isolated neutral S–Rh diatomic system, lowest electronic state found, interaction energy divided by the bare nuclear Coulomb repulsion / scalar-relativistic r²SCAN (remark: not checked against measurements) / screening function at an interatomic distance of 0.6 Å: 0.0435 / screening function at an interatomic distance of 0.7 Å: 0.0308 / screening function at an interatomic distance of 0.8 Å: 0.0216 / screening function at an interatomic distance of 0.9 Å: 0.0145 / screening function at an interatomic distance of 1 Å: 0.00956 / screening function at an interatomic distance of 1.1 Å: 0.00626